Simulation summary

Task: estimate the HSE06 result for orthorhombic Be3AlPSe3 in Pmn21.
Answer: magnetic moment per atom 0.00 μB/atom